Calculated properties

Compound	Symmetry	Case	experimental value	Method	Remark	Result
FeAs	P63/mmc	-	-	DFT (LDA)	not the ground state	magnetic moment 0.00 μB/atom
α-cristobalite SiO2	P43212	at 5 GPa	SiO2 (amorphous): electron mass 0.5 m_e (film, tunnelling effective mass, thermally grown thin oxide, Fowler-Nordheim tunnelling)	DFT (LDA)	-	electron effective mass 0.48 m_e